Simulation summary

1. Fe₇Ni₃(310) (C2/m): r²SCAN E_surf 2.48 J/m^2
2. Mn₃Fe(311) (P4/mmm): r²SCAN E_surf 2.18 J/m^2
3. FeSi-type rhodium silicide(100): r²SCAN E_surf 1.52 J/m^2
4. Ba2Al3Si (Pmm2), (110) surface: r²SCAN E_surf 0.78 J/m^2